NiCl2(10-14) with an extra NiCl2 formula unit, reaction Ni(py)* + 2 Cl* → NiCl2(py)(g) (py = pyridine) at the added Ni atom (originally bonded to 4 Cl), 1.44 nm^2 surface supercell by HSE06-D3(BJ)//r2SCAN+rVV10 (remark: not checked against measurements) => energy to desorb the etch product 2.06 eV
fluorinated (111) facet of bixbyite In2O3 carrying 3.4 F per square nanometre, reaction In(hfac)3* → In vacancy + In(hfac)3(g) at a top In atom (originally bonded to 3 O and 3 F), 1.78 nm^2 surface supercell by HSE06-D3(BJ)//r2SCAN+rVV10 (remark: not checked against measurements; a state may be metastable) => energy to desorb the etch product 2.95 eV
β-ZrF4(100) surface, reaction Zr(THF)2* + 4 F* → Zr vacancy + ZrF4(THF)2(g) at a top Zr atom (originally bonded to 6 F), 1.54 nm^2 surface supercell by HSE06-D3(BJ)//r2SCAN+rVV10 (remark: not checked against measurements) => energy to desorb the etch product 3.70 eV
amorphous form of AlF3, reaction Al(HCOO)3* → Al vacancy + Al(HCOO)3(g) at a top Al atom (originally bonded to 5 F), 1.39 nm^2 surface supercell by rev-vdW-DF2//r2SCAN+rVV10 (remark: not checked against measurements; one site of one small amorphous model) => energy to desorb the etch product 3.76 eV
chlorinated (-111)-oriented slab of monoclinic HfO2 with 9.2 × 10¹⁴ chlorine atoms per cm², reaction Hf* + 4 Cl* → Hf vacancy + HfCl4(g) at a top Hf atom (originally bonded to 4 O and 3 Cl), 1.31 nm^2 surface supercell by RPBE//r2SCAN+rVV10 (remark: not checked against measurements; includes the strain of a crowded layer; may include a rearrangement of the surface) => energy to desorb the etch product -2.44 eV
fluorinated alpha-Al2O3(0001), 10.2 F/nm², reaction AlH2* + F* → Al vacancy + AlH2F(g) at a top Al atom (originally bonded to 3 F and 3 O), rebuilt surface geometry, in-plane cell area 1.37 nm² by r2SCAN+rVV10 (remark: not checked against measurements; a state may be metastable; the starting site has a lower form; the surface has many rebuilt forms, and lower ones may exist) => energy to desorb the etch product 3.40 eV
fluorine-passivated β-Ga2O3(010) with 11.6 fluorine atoms per nm², reaction Ga(C2H5)2* + F* → Ga vacancy + GaF(C2H5)2(g) at a top Ga atom (originally bonded to 3 F and 2 O), 1.37 nm^2 surface supercell by HSE06-D3(BJ)//r2SCAN+rVV10 (remark: not checked against measurements; a state may be metastable; the surface is metastable, as it has a lower form) => energy to desorb the etch product 3.32 eV
(110) facet of MgF2, reaction Mg(CO)* + 2 F* → Mg vacancy + MgF2(CO)(g) at a top Mg atom (originally bonded to 5 F), 1.58 nm^2 surface supercell by ωB97M-V//r2SCAN+rVV10 (remark: not checked against measurements) => energy to desorb the etch product 6.06 eV